- Mg4TiSnO8 (P-1): r2SCAN (remark: doubtful) hole effective mass (harmonic mean over directions) 2.207 m_e
- orthorhombic OsCl4 (Cmmm), +2% isotropic strain within the (001) plane: BEEF-vdW maximum local spin moment 1.364 Bohr magnetons, strain energy Es 0.755 meV atom⁻¹, average in-plane stress (tensile positive) 0.455 GPa